{"formula": "RbYLuF7", "sg": "Amm2", "xc": "GGA-PBEsol", "volume per atom [Å3/atom]": 16.7}
{"formula": "Sr2Ca4TeSe4S", "sg": "C2", "xc": "PET-MAD-S 1.6 (machine-learned potential)", "volume per atom [Å3/atom]": 28.2}
{"formula": "orthorhombic GeSn", "sg": "#53", "xc": "HSEsol", "remark": "without LO-TO splitting", "top zone-centre optical mode [cm⁻¹]": 279}
{"formula": "LuWN3", "sg": "Pm", "xc": "GGA-PBEsol", "electron effective mass [m0]": 0.27}